According to LAK on r2SCAN geometries, a Ga atom (bonded to 4 O; 3.91 Å from the defect) at an O vacancy holding one H (charge -1; as H on metal; the missing O was bonded to 2 In and 2 Zn; nearest metals Zn at 1.8 Å, In at 2.1 Å, Zn at 2.1 Å, In at 2.4 Å and Ga at 3.3 Å) in non-crystalline InGaZnO4 formed by cooling at 270 kelvin per picosecond (remark: such values missed their lab check; a learned potential made the glass; it may ionize in a larger cell; metals trap two of the electrons, and in HSE06 such forms are almost never as stable as charge +1) has a ⁷¹Ga quadrupole coupling C_Q (eQV_zz/h) of 14.0 MHz.
At the LAK on r2SCAN geometries level, a Ga atom (bonded to 5 O; 3.96 Å from the defect) at an O vacancy (charge +2; the missing O was bonded to 3 Ga; nearest metals Ga at 2.3 Å, Ga at 2.4 Å, Ga at 2.7 Å, Ga at 3.0 Å and Ga at 3.3 Å) in Ga2O3 (amorphous) (remark: such values missed their lab check; a learned potential made the glass) shows a ⁷¹Ga quadrupole coupling C_Q (eQV_zz/h) of -21.6 MHz.